First-principles data

AK13 predicts that Li12As2BiP [Imm2] (remark: doubtful) has a hole effective mass (harmonic mean over directions) of 0.515 mₑ. LDA gives a 2D sheet of lead iodide (-1% biaxial strain in its plane) a hole effective mass (harmonic mean over directions) of 0.890 mₑ. N12 gives C$_7$H$_5$NO$_5$ [P$\bar{1}$] (+0.75% biaxial strain in the (001) plane) (remark: doubtful) a hole effective mass (harmonic mean over directions) of 3.944 mₑ. r2SCAN gives Al$_7$NP$_6$ [R3m] a hole effective mass (harmonic mean over directions) of 0.444 mₑ. LDA predicts that post-perovskite MgGeO3 [Cmcm] has a hole effective mass (harmonic mean over directions) of 1.671 mₑ. MS0 predicts that lead magnesium sulfide (Pb$_3$MgS$_4$) [Pmm2] has a hole effective mass (harmonic mean over directions) of 0.173 mₑ. rVV10 gives C46H26Br6N8O12 [P-1] (remark: doubtful) a hole effective mass (harmonic mean over directions) of 7.760 mₑ. PBEsol predicts that K2SrCd2Te4 [C2/m] (-1.6% biaxial strain in the (010) plane) (remark: doubtful) has a hole effective mass (harmonic mean over directions) of 0.670 mₑ. r2SCAN gives LiRhSi$_2$O$_6$ [R3] a hole effective mass (harmonic mean over directions) of 3.096 mₑ. r2SCAN+D3(BJ) predicts that CF$_2$OS [P2$_1$/c] (-2.25% biaxial strain in the (010) plane) (remark: doubtful) has a hole effective mass (harmonic mean over directions) of 3.299 mₑ. optB88-vdW gives Ba$_2$YInAg$_2$S$_2$Se$_4$ [C2/m] a hole effective mass (harmonic mean over directions) of 0.466 mₑ. WC predicts that Au$_2$SiSe$_3$ [Cmc2$_1$] has a hole effective mass (harmonic mean over directions) of 0.826 mₑ.